{"formula": "AlSr3P3", "sg": "Cmce, #64", "case": "Al-site vacancy (VAl)", "xc": "r2SCAN+rVV10 with HSE06 band edges", "remark": "further charges may be stable", "no. of unpaired e⁻ (charge +3)": 0.00, "no. of unpaired e⁻ (charge +1)": 0.00, "no. of unpaired e⁻ (charge -2)": 1, "no. of unpaired e⁻ (charge -3)": 0.00}